Calculated properties

B incorporated on the Si sublattice paired with Cl incorporated on the C sublattice in 4H-SiC (4H polytype, charge +1, spin 1/2, on the hexagonal site of C and the quasi-cubic site of Si, about C1 symmetry, nucleus: Si with 4 C at 1.89 to 1.91 Å and 1 Si at 2.64 Å, 2.64 Å from the atom with the most spin) was studied in PBEsol on HSE06 geometries (remark: the isotropic part lacks core polarization), where its isotropic ²⁹Si hyperfine coupling a equals -2.83 MHz and its axial ²⁹Si hyperfine coupling b (A∥ = a + 2b) equals -1.55 MHz. Hg incorporated on the Si sublattice in β-Si3N4 (charge 0, spin 1, about Cs symmetry, nucleus: Si with 4 N at 1.72 to 1.73 Å, 1.73 Å from the atom with the most spin) was studied in DD-PBE0 on HSE06 geometries (remark: the isotropic part lacks core polarization), where its isotropic ²⁹Si hyperfine coupling a equals 13.6 MHz and its axial ²⁹Si hyperfine coupling b (A∥ = a + 2b) equals -0.23 MHz. Within PBEsol on HSE06 geometries, In on Si's site next to Se on Si's site in diamond cubic Si (Fd-3m) (charge 0, spin 1/2, about C3v symmetry, nucleus: Si with 4 Si at 2.35 to 2.36 Å, 5.82 Å from the atom with the most spin, mean of 6 alike) (remark: probably depends on the cell's size; the isotropic part lacks core polarization) is found to have an isotropic ²⁹Si hyperfine coupling a of -20.2 MHz and an axial ²⁹Si hyperfine coupling b (A∥ = a + 2b) of -0.45 MHz.